Calculated properties

Compound; System; Functional; Result
Zn_2 cluster on the clean Ta-terminated θ-TaN(0001) surface; lowest heaped or upright form; GGA-PBEsol; "shortest Zn-Zn bond length in the cluster 2.46 Å; d_min(Ta_surf) 2.68 Å; Bader net charge on the supported cluster (positive = electron-deficient) -0.12 e; net spin magnetisation of the cluster by Hirshfeld partitioning 0.0 Bohr magnetons; binding energy of the cluster to the surface, relative to the free cluster in the same frozen geometry (positive if bound) 2.73 eV"
a 5-atom Zn cluster on Cu(100); lowest heaped or upright form; r2SCAN+rVV10; "shortest Zn-Zn bond length in the cluster 2.51 Å; d_min(Cu_surf) 2.42 Å; Bader net charge on the supported cluster (positive = electron-deficient) 0.47 e; net spin magnetisation of the cluster by Hirshfeld partitioning 0.0 Bohr magnetons; binding energy of the cluster to the surface, relative to the free cluster in the same frozen geometry (positive if bound) 7.50 eV"